DFT results

Li2Ti2Pt2AlGa (P4mm) was studied in r2SCAN, where its calculated energy band gap equals 0.00 eV.
Within HSE06, the (010) surface of Zr4TiZn (Cmmm) (12.9 Å film) is found to have a calculated energy band gap of 0.00 eV.
Within HSE06, a (100) slab of FeCo8 (I4/mmm) (7.4 Å thick) is found to have a calculated energy band gap of 0.00 eV.
Within HISS, a (100) slab of V5Al3 (I4/mmm) (9.1 Å thick) is found to have a calculated energy band gap of 0.00 eV.
Within r2SCAN, a (100) thin film of Mg3Hf2TiN6 (around 13 Å in thickness, indices relative to the ordered structure's axes, outermost Mg exchanged for Ca) is found to have a calculated energy band gap of 1.15 eV.
Within HSE06, Cr2Se2ClI (Pmm2) is found to have a calculated energy band gap of 0.97 eV.
A (10-11) slab of Ni2AuSn2Sb2 (R-3m) (11.0 Å thick) was studied in SG4, where its calculated energy band gap equals 0.00 eV.
Hg2Zn3S2Te3 (Imm2) was studied in MS0 (remark: doubtful: the gap is so narrow that the bands may be crossed or inverted), where its calculated energy band gap equals 0.05 eV.
Ca2IrZn6 (P-3m1) was studied in LDA+SOC, where its calculated energy band gap equals 0.00 eV.
MoMn2B4 (Immm) was studied in PBEsol+DMFT, where its calculated energy band gap equals 0.00 eV.
Within HSE06, the (10-10) surface of Mg2PdGa3 (P63/mmc) (4.5 Å film) is found to have a calculated energy band gap of 0.00 eV.
Within vdW-DF-cx, the (101) surface of VIr3In2 (P4/mmm) (8.4 Å film) is found to have a calculated energy band gap of 0.00 eV.